DFT results

| Crystal | System | Theory | Remark | Molecular adsorption energy (negative if bound) [eV] |
|---|---|---|---|---|
| bare Ru(0001) slab | bis(cyclopentadienyl)dimethylhafnium adsorbed on a full inhibitor layer of butanethiol (bound by BuSH → C4H9S* + ½ H2; 5.7 per nm²), in-plane cell area 1.57 nm² | rev-vdW-DF2//r2SCAN+rVV10 | not checked against measurements | -0.48 |
| bare W(110) slab | bis(acetylacetonato)dioxomolybdenum adsorbed on a full inhibitor layer of acetylacetone (enol) (bound by Hacac → C5H7O2* + ½ H2; 2.7 per nm²), less one molecule per cell,, in-plane cell area 1.48 nm² | rev-vdW-DF2//r2SCAN+rVV10 | not checked against measurements | -4.11 |
| non-crystalline HfO2 with 6.7 surface OH groups per square nanometer | ZrCl4 adsorbed on a full inhibitor layer of butanethiol (bound by BuSH + OH* → C4H9S* + H2O; 3.3 per nm²), in-plane cell area 1.19 nm² | r2SCAN+rVV10 | not checked against measurements; includes a rearrangement of the surface; one patch of a glass that a learned potential made | -1.57 |
| pristine TiN(100) | bis(ethylcyclopentadienyl)ruthenium adsorbed on a full inhibitor layer of phenylphosphonic acid (bound by PhPO3H2 → PC6H6O3* + ½ H2; 4.5 per nm²), in-plane cell area 1.78 nm² | optB88-vdW//r2SCAN+rVV10 | not checked against measurements; its electronic state is in doubt | -0.97 |
| bare Cu(100) slab | MoCl5 adsorbed on a full inhibitor layer of aniline (bound by aniline → C6H6N* + ½ H2; 3.9 per nm²), in-plane cell area 1.01 nm² | rev-vdW-DF2//r2SCAN+rVV10 | not checked against measurements; it binds more strongly between the inhibitors; the adsorbed precursor is ionized, so this holds only at about one per cell | -1.01 |
| AlN(0001), with NH2 on three in four of the top Al atoms and NH3 on the rest, carrying the product of N-H* + MoCp2H2 → N-MoH2(C5H5)* + CpH | H2 adsorbed, 1.00 nm² cell | rev-vdW-DF2//r2SCAN+rVV10 | not checked against measurements; the polar slab has an unscreened field; the precursor's own reaction is doubtful | -0.08 |
| bare Mo(110) slab | tris(tert-butoxy)(hydroxy)silane adsorbed on a full inhibitor layer of aniline (bound by aniline → C6H6N* + ½ H2; 2.6 per nm²), less one molecule per cell,, in-plane cell area 1.54 nm² | r2SCAN+rVV10 | not checked against measurements | -1.45 |
| non-crystalline SiO2 with 4.1 surface OH groups per square nanometer | trimethylgallium adsorbed on a full inhibitor layer of (dimethylamino)trimethylsilane (bound by SiMe3(NMe2) + H* → SiC3H9* + C2H7N; 2.8 per nm²), in-plane cell area 1.45 nm² | ωB97M-V//r2SCAN+rVV10 | not checked against measurements; one patch of a glass that a learned potential made; the slab has a lower form | -0.62 |
| Si(100)(2×1) saturated with one NH2/H pair per dimer (all NH2 on one side of the row) | MoOCl4 adsorbed, in-plane cell area 1.18 nm² | rev-vdW-DF2//r2SCAN+rVV10 | not checked against measurements; an electron probably moves on adsorption | -1.32 |